First-principles data

rev-vdW-DF2 predicts that niobium cluster (n = 5) on a bare GaAs(110) substrate (minimum-energy configuration found, non-reacted with the surface) (remark: the same calculation in r2SCAN+rVV10 missed its lab check; an atom lies within the surface; rests on an intact structure that is metastable against reacting with the surface; the program warned about an electronic state) has a binding energy per atom against free atoms (positive if bound) of 6.05 eV. rev-vdW-DF2 gives a 4-atom Nb cluster on bare wurtzite ZnO(10-10) (lowest form found, unreacted with the surface) (remark: the same calculation in r2SCAN+rVV10 missed its lab check; rests on an intact structure that is metastable against reacting with the surface; the program warned about an electronic state; the flat form isn't level) a binding energy per atom against free atoms (positive if bound) of 5.46 eV. GGA-PBEsol gives niobium cluster (n = 2) on a bare RuAl(110) substrate (minimum-energy configuration found, non-reacted with the surface) (remark: the same calculation in r2SCAN+rVV10 missed its lab check; the program warned about an electronic state) a binding energy per atom against free atoms (positive if bound) of 7.01 eV. GGA-PBEsol gives SiO2(101)-supported Sn_3 (α-cristobalite phase, 2.4 –OSiMe3 and 2.4 –OH per nm² of surface) (minimum-energy configuration found, non-reacted with the surface) (remark: the same calculation in r2SCAN+rVV10 missed its lab check; may include a change of the surface itself; an atom lies within the surface; the program warned about an electronic state; a cluster changed between flat and heaped in this method; the flat form isn't level) a binding energy per atom against free atoms (positive if bound) of 2.09 eV.